Formula; Space group; System; Functional; Average DOS within approximately ±0.2 eV of the Fermi level [states/eV per atom]; Spin polarization near the Fermi level [%]; Maximum atom-resolved spin moment [Bohr magnetons]
Fe7Al2; P-3m1, no. 164; at 9 GPa; r2SCAN+rVV10; 0.486; -32.49; 2.568